formula  case  functional  remark  result
O vacancy with 2 added Cl atoms near the amorphous SiO2/amorphous InGaZnO4 interface  z = 0.8 Å into amorphous InGaZnO4, with z = 0 at interface 1  HSE06 hybrid DFT  one site in one model; a lower structure may be missing; includes a wider rearrangement of the stack; not checked against measurements  passivation reaction energy (negative if exothermic) exchanging atoms with Cl2 molecules (Fermi level at mid-gap of amorphous InGaZnO4) 0.66 eV; passivation reaction energy (negative if exothermic) from 2 HCl, releasing H2 (Fermi level at mid-gap of amorphous InGaZnO4) 2.62 eV
V_O + Cl near the interface of a-Al2O3 on a-InGaZnO4  z = 2.0 Å into amorphous Al2O3, with z = 0 at interface 1  HISS  one site in one model; a lower structure may be missing; not checked against measurements  passivation reaction energy (negative if exothermic) exchanging atoms with Cl2 molecules (Fermi level at mid-gap of amorphous InGaZnO4) -0.60 eV; passivation reaction energy (negative if exothermic) from HCl, releasing 1/2 H2 (Fermi level at mid-gap of amorphous InGaZnO4) 0.42 eV
O vacancy with one extra Cl atom near the interface between (001)-oriented bixbyite In2O3 and an amorphous Al2O3 overlayer  z = 5.2 Å into amorphous Al2O3, with z = 0 at interface 1  r2SCAN meta-GGA  one site in one model; a nearby site is lower; a lower state of another sort isn't counted; a lower structure may be missing; not checked against measurements  passivation reaction energy (negative if exothermic) exchanging atoms with Cl2 molecules (Fermi level at mid-gap of bixbyite In2O3) -1.67 eV; passivation reaction energy (negative if exothermic) from HCl, releasing 1/2 H2 (Fermi level at mid-gap of bixbyite In2O3) -0.70 eV
Cl added to a threefold-coordinated C atom (bonded to three Si) near the interface of SiO2 with the polar surfaces of 4H-SiC  0.9 Å from the SiO2/4H-SiC(000-1) C-face interface (interface 2), on the 4H-SiC side  r2SCAN meta-GGA  one site in one model; the site was built around H, so may be tight; a lower structure may be missing; not checked against measurements  passivation reaction energy (negative if exothermic) exchanging atoms with Cl2 molecules (Fermi level at mid-gap of 4H-SiC) -1.04 eV; passivation reaction energy (negative if exothermic) from HCl, releasing 1/2 H2 (Fermi level at mid-gap of 4H-SiC) -0.08 eV